Computed values

RhCuAl4 in I422, neutral missing rhodium atom, relative to the pure elements, supercell of 24 atoms by SevenNet-0 (machine-learned potential) → energy of formation 2.83 eV
ordered W0.5Mo0.5Te2 in P-6m2, neutral missing tungsten atom, relative to the pure elements, supercell of 24 atoms by PET-MAD-S 1.6 (machine-learned potential) (remark: doubtful: it includes the strain energy of another functional's geometry) → energy of formation 1.96 eV
MoSiC2 in P3m1, neutral missing molybdenum atom (site 1 of 2), relative to the pure elements, supercell of 32 atoms by rev-vdW-DF2 (remark: doubtful: it includes the strain energy of another functional's geometry) → energy of formation 3.39 eV
ordered Si0.5Sn0.5 in Cm, neutral missing tin atom (site 5 of 5), 30-atom simulation cell, Sn-rich chemical potentials by GGA-PBEsol → energy of formation 0.10 eV
MoB2 in P6_3/mmc, neutral missing boron atom (site 3 of 3), 48-atom simulation cell, B-rich chemical potentials by DFT-LDA (remark: doubtful: it includes the strain energy of another functional's geometry) → energy of formation 1.03 eV
Hf3Zr2S10 in P-3m1, neutral S vacancy (site 2 of 5), 45-atom cell, from the pure elements by PBE+D3(BJ) → energy of formation 3.56 eV
Mg6As2BiSb in C2, neutral missing arsenic atom (site 1 of 2), relative to the pure elements, supercell of 30 atoms by r2SCAN meta-GGA (remark: doubtful: it includes the strain energy of another functional's geometry) → energy of formation 3.80 eV
ordered Ga0.5Al0.5N in Cm, neutral missing gallium atom (site 1 of 3), relative to the pure elements, supercell of 36 atoms by GGA-PBE (remark: doubtful: it includes the strain energy of another functional's geometry) → energy of formation 7.24 eV